Simulation summary

[rev-vdW-DF2] N2O* → N2* + O* on Cp-precovered Rh(111) (1.9 Cp/nm²), slab cell with a surface area of 1.57 nm²: N-O separation at the saddle point for the dissociating bond = 1.55 Å, TS imaginary mode frequency with a frozen slab (absolute value) = 469 cm⁻¹, q_Bader(ads) at the TS = -0.84 e, ZPE difference between transition state and initial state = -0.04 eV